compound & symmetry & case & functional & remark & result \\
\hline
wurtzite AlN & P63mc, no. 186 & S-Sc pair (SN–ScAl), charge 0, spin 1/2, about Cs symmetry, nucleus: Al with 4 N at 1.84 to 1.91 Å, 3.1 Å from the atom with the most spin, mean of 2 alike & DD-PBE0 on HSE06 geometries & - & net spin on the atom (in its Voronoi cell) 0.035 electrons \\
m-ZrO2 & - & La-Ti pair (LaZr–TiZr), charge -2, spin 1/2, about C1 symmetry, nucleus: Ti with 7 O at 1.92 to 2.66 Å, part of the defect and with the most spin & PBEsol on HSE06 geometries & not checked against measurements & quadrupole coupling eQVzz/h of ⁴⁷Ti -48.5 MHz \\